| crystal | symmetry | case | method | result | experiment |
|---|---|---|---|---|---|
| monoclinic TlBi2F7 | No. 14 | - | r2SCAN+rVV10 | density 7.85 g/cm³; cohesive energy 3.85 eV/atom | - |
| cubic Ag3TaS4 | No. 215 | - | r2SCAN+rVV10 | net magnetic moment 0.00 μB/atom | - |
| hexagonal potassium ditelluride (K2Te2) | No. 194 | - | HSE | net magnetic moment 0.00 μB/atom | - |
| antifluorite disodium oxide | - | - | diffusion Monte Carlo on cohesion (with LDA's fixed nodes, against r2SCAN) | correction by diffusion Monte Carlo to the cohesive energy 0.00 eV per atom | - |
| Ca2Sb | I4/mmm | (001) surface | r2SCAN+rVV10 | ionization energy 2.64 eV | - |
| orthorhombic CoSn2O5 | No. 63 | - | r2SCAN+U | largest atomic moment 2.56 μB; magnetisation 0.00 T; lead of parallel spins over the best other order -11.2 meV per magnetic atom | - |
| wolframite-type scandium tantalate | - | (11-1) surface | r²SCAN | surface energy 1.15 J/m2 | - |
| tetragonal Co8Zn | No. 139 | (211) surface | r²SCAN | surface energy 2.45 J/m2 | - |
| cubic iron orthogermanate (Fe2GeO4) | No. 227 | start: HSE06 | G0W0 from HSE06 | band gap by G0W0 from HSE06 2.55 eV; least direct gap within one spin by G0W0 from HSE06 2.57 eV; splitting of the conduction edge between the spins by G0W0 from HSE06 0.00 eV; splitting of the valence edge between the spins by G0W0 from HSE06 0.00 eV | optical gap 2.3 eV (spinel, single crystal, approximate, optical absorption edge) |
| orthorhombic TlHgSbTe3 | No. 36 | - | G0W0 from r2SCAN, before the exciton | calculated band gap by G0W0, before the exciton 0.67 eV | - |
| hematite (iron sesquioxide) | - | - | r2SCAN+U | shear modulus 92.8 GPa; Young's modulus 243 GPa | shear modulus 93 GPa (trigonal, polycrystal, 293 K), Young's modulus 200 GPa (hematite, approximate) |
| tetragonal Pd5InSi | No. 123 | - | r²SCAN | volume 15.7 Å³/atom | - |
| tetragonal TaAu4 | No. 139 | - | GGA-PBEsol | density 18.92 g/cm³; energy above competing phases -4 meV/atom; states at Fermi level 0.43 per eV per atom | - |
| monoclinic CaBO2(OH) | No. 14 | - | HSE | calculated band gap 6.85 eV | - |
| Tb11Ni4Zn9 | Cmmm | - | r²SCAN | formation energy -0.41 eV/atom | - |
| CaBe2Ge2-type LaIr2Si2 | - | - | the RPA on formation and cohesion (on r2SCAN's orbitals) | formation energy by the RPA -0.992 eV per atom | - |